First-principles data

Ta(NH)Br2 adsorbed on N-terminated ε-TaN(10-11) | rev-vdW-DF2 | N–H bond length in the adsorbate: 1.03 Å
Mo(HCl)(NH)Cl$_3$ adsorbed on the Mo/N-terminated (001) surface of β-Mo$_2$N | rev-vdW-DF2 | N–H bond length in the adsorbate: 1.03 Å